Computed values

| compound | space group | functional | colour CIELAB (L*) | colour CIELAB (a*) | colour CIELAB (b*) | colour CIELAB (C*) |
|---|---|---|---|---|---|---|
| Au$_{4}$Pd$_{2}$Hf | C2/m, #12 | r²SCAN | 78 | 0.00 | 4 | 4 |
| Zr$_{6}$C$_{4}$Sb | Cmcm, #63 | r²SCAN | 72 | -1 | 1 | 1 |
| La3Ru2Ga3 | C2/m | r²SCAN | 79 | 0.00 | 3 | 3 |
| Ga$_{3}$InPd$_{4}$ | R3, #146 | r²SCAN | 82 | -2 | 6 | 7 |
| GaNiV | I4mm, #107 | r²SCAN | 78 | -1 | 1 | 2 |
| GaPt$_{4}$Y$_{2}$Ge$_{3}$ | P-4m2, #115 | r²SCAN | 73 | 4 | 6 | 8 |
| Pt$_{3}$SrGe$_{2}$ | P6/mmm, #191 | r²SCAN | 80 | 0.00 | 13 | 13 |
| Li2Ag4InGa | P4/mmm | r²SCAN | 91 | -4 | 43 | 43 |
| Al$_{2}$Au$_{10}$Ba | Fmmm, #69 | r²SCAN | 87 | -1 | 5 | 5 |
| Rh$_{5}$Y$_{3}$B$_{2}$ | P4/mbm, #127 | r²SCAN | 76 | 1 | 10 | 10 |
| Hf$_{4}$InC$_{2}$Bi | P-6m2, #187 | r²SCAN | 77 | -3 | 4 | 5 |
| Mo4InAlC2 | P-6m2 | r²SCAN | 72 | 11 | -1 | 11 |
| W$_{3}$V$_{4}$Nb | Pmmm, #47 | r²SCAN | 80 | -1 | 1 | 1 |
| Al$_{4}$Pt$_{2}$Rh | R-3m, #166 | r²SCAN | 81 | -4 | 11 | 12 |
| Ni$_{5}$Ca | Imma, #74 | r²SCAN | 82 | -1 | 6 | 6 |
| RuRh2PtGa4 | R-3m | r²SCAN | 77 | 2 | 5 | 6 |
| Pd$_{5}$Hf$_{4}$Ca | P4/mmm, #123 | r²SCAN | 76 | 4 | 20 | 21 |
| YPt4GaAl2 | R-3m | r²SCAN | 85 | -3 | 9 | 10 |
| Al$_{6}$Pd$_{3}$Co | P3m1, #156 | r²SCAN | 74 | -1 | 3 | 4 |
| TiSc$_{3}$C$_{2}$S$_{2}$ | P3m1, #156 | r²SCAN | 70 | 0.00 | 1 | 1 |
| FeCrV$_{2}$ | Fm-3m, #225 | r²SCAN | 79 | -1 | 1 | 2 |
| Y4Co7Si6 | Im-3m | r²SCAN | 79 | -1 | 10 | 10 |
| YNi2Ga3 | P6/mmm | r²SCAN | 75 | 1 | 5 | 5 |
| IrRh$_{3}$Zr$_{4}$ | I4/mmm, #139 | r²SCAN | 70 | 10 | 6 | 11 |
| Au2Al2Sn | I4/mmm | r²SCAN | 90 | -2 | 3 | 4 |
| In$_{5}$ScY$_{4}$ | P4/mmm, #123 | r²SCAN | 81 | 1 | -1 | 1 |
| Ca4Au3Sn | Pmm2 | r²SCAN | 75 | 4 | 3 | 5 |
| Sn$_{3}$PdRh$_{4}$La$_{2}$ | P-4m2, #115 | r²SCAN | 75 | 5 | 1 | 5 |
| BaPtAuSb2 | P21/m | r2SCAN+rVV10 | 71 | 0.00 | -3 | 3 |
| InCu$_{2}$Pt$_{6}$ | P4$_{2}$/mnm, #136 | r²SCAN | 86 | 0.00 | 5 | 5 |
| PdTeSe$_{4}$ | C2/m, #12 | r2SCAN+rVV10 | 80 | -2 | -3 | 4 |
| La$_{5}$CaP$_{6}$ | C2/m, #12 | r2SCAN+rVV10 | 59 | 1 | 1 | 1 |